Computed values

crystal, symmetry, case, theory, remark, ΔE (vs. R-3c phase) [meV atom⁻¹]
bismuth nickelate (BiNiO3), "Pm-3m, #221", -, LDA+SOC, doubtful: it includes the strain energy of another functional's geometry, 75.21
YFeO3, Imma, -, PBEsol, doubtful, 0.15
α-nitrogen (N), -, started as Pa-3, PET-MAD-S 1.6+D3(BJ) (machine-learned potential), -, 0.70
CSe2, P-3m1, -, vdW-DF-C09, doubtful: it includes the strain energy of another functional's geometry, 463.0
nickel carbide (Ni3C), "Pnma, #62", -, SevenNet-l3i5 (machine-learned potential), -, 42.15
Ag2F3, "P4/mmm, #123", -, HSE06, doubtful: it includes the strain energy of another functional's geometry, 22.55
carbon dioxide (CO2), "P42/mnm, #136", started as P41212, r²SCAN+rVV10, -, -0.97
rubidium lead trichloride (RbPbCl3), "I4/mcm, #140", -, r2SCAN, -, -0.86